First-principles data

| Compound | Space group | Case | Functional | Surface formation energy [J/m^2] |
|---|---|---|---|---|
| ordered In0.25Al0.75N (11-20) surface | R3m, #160 | 8.0 Å thin film | PBEsol | 1.83 |